| Formula | Space group | Method | Result |
|---|---|---|---|
| IrLa2Si3 | Fmmm, #69 | r2SCAN+rVV10 | volume per atom 21.6 Å3/atom |
| AuMo2N (0001) surface | P-3m1, #164 | DFT (r2SCAN) | vacuum work function 5.09 eV |
| Zn3Mg4O7 | C2/m, #12 | DFT (r2SCAN) | magnetic moment per atom 0.00 Bohr magnetons per atom |
| HgGeTe (01-11) surface | P3m1, #156 | r2SCAN+rVV10 | surface energy per unit area 0.36 J/m² |